r2SCAN ΔSCF on r2SCAN+rVV10 geometries gives an O atom (in C3H9O3Si; bonded to O and Si; accepting an H bond from O) of the adsorbed product of the step O-SiMe3* + O3 → O-SiMe2(OOOMe)* (earlier: SiMe3(NMe2) binds at O-H and loses NMe2 as HNMe2) on hydroxylated α-cristobalite SiO₂(101) (single silanols, 4.9 OH/nm²) (θ = 0.61 nm⁻²) (remark: not checked against measurements; the product may have lower forms; less sure, as electrons probably drifted into a level that the hole pulls down) a BE(O 1s) − BE(O 1s, O bonded to O in O₃ gas) of -2.76 eV and a core-hole relaxation part of ΔEB(O 1s) w.r.t. O bound to a neighbouring O in gas-phase O₃ of -1.79 eV. r2SCAN+rVV10 predicts that the reaction Mo(cht)(CO)2* + H2 → Mo(cht)(CO)(H2)* + CO on amorphous Al2O3 with 7.2 OH per nm², carrying the product of Mo(cht)(CO)3 → Mo(cht)(CO)2* + CO (1.11 nm² cell) (remark: one patch of a glass that a learned potential made; the slab has a lower form) has a partial charge of the reacting Mo atom at the transition state from Bader analysis of 1.45 e and a partial charge of the reacting C atom at the transition state from Bader analysis of 1.14 e. r2SCAN+rVV10 predicts that a Cᵢ center in ZnTe has a carbon Bader net charge at a total defect charge of +1 of -0.99 e, a carbon Bader net charge at a total defect charge of -1 of -1.07 e and a carbon Bader net charge at a total defect charge of -2 of -1.28 e. r2SCAN+rVV10 gives the reaction Hf(NMe2)4 → HfC8H24N4(H)* (in which the surface's O-H bond parts, with what it took from the surface in brackets; Hf(NMe2)4 = tetrakis(dimethylamido)hafnium) at a full inhibitor layer of trichloro(propyl)silane (bound by Si(nPr)Cl3 + H* → SiC3H7Cl2* + HCl; 2.5 per nm²) on amorphous HfO₂ with 6.7 OH per 100 Å² of surface (1.19 nm² of surface per supercell) (remark: not checked against measurements; one patch of a glass that a learned potential made) a ΔETS (vs. separated reactants) of -0.34 eV, an activation barrier from the adsorbed state of 0.56 eV, a TS energy on the inhibited surface relative to that on the uninhibited surface, each at its best site of 2.11 eV and a reaction energy to the adsorbed products, relative to the separated reactants of -0.59 eV. r2SCAN gives a Co_{N} center in TiN in No. 225 a Co Bader charge of -1.37 e, a magnetic moment on the Co atom of 0.0 Bohr magnetons, a V_rel of 8.2 Å³ and a shortest Co-Ti interatomic distance of 2.22 Å. r2SCAN+rVV10 + SOC predicts that the V-on-W substitutional defect in freestanding 1L-WSe₂ (2H, biaxial strain ε = +4%) (remark: such values missed their lab check) has an acceptor ionization energy (0/-1) of 0.46 eV, a (0/-1) defect level below the bottom of the conduction band of 0.50 eV and a (0/-1) charge transition level relative to the vacuum level of -4.80 eV. TASK gives Ti₂InC MAX phase (remark: not checked against measurements) a ρλ along the a axis at constant λ of 14.5 ×10⁻¹⁶ Ω m², a resistivity–mean free path product for transport along c, constant-λ approximation of 76.9 ×10⁻¹⁶ Ω m² and a direction-averaged ρ₀λ product (constant mean free path approximation) of 19.9 ×10⁻¹⁶ Ω m². r2SCAN predicts that the 11 non-hydroxyl O atoms (those within 4 Å of the defect) at interstitial H (charge +1; as a hydroxyl; nearest metals Zn at 2.3 Å, Ga at 2.5 Å, Zn at 2.6 Å, Ga at 2.7 Å and Zn at 3.4 Å) in amorphous InGaZnO₄ (a-InGaZnO₄) (remark: not checked against measurements; a learned potential made the glass; without the cell's charged background, about 0.2 eV higher per unit of positive charge) has an average initial-state O 1s core-level binding energy shift relative to the same atoms in the defect-free structure of 0.19 eV.